Simulation summary

At the GGA-PBEsol level, Pb5Sn3Ru (Amm2) shows a ΔHf of 0.05 eV/atom.

At the PET-OMAD-S (machine-learned potential) level, Cs2Li2CdHgSe4 (C222) shows a ΔHf of -0.99 eV/atom.

At the OFR2 level, NaSO2Br (P21/m) (remark: doubtful: it includes the strain energy of another functional's geometry) shows a ΔHf of -1.32 eV/atom.

At the HSE06 level, ZnNbSc2 (P4/mmm) (remark: doubtful: it includes the strain energy of another functional's geometry) shows a ΔHf of -0.11 eV/atom.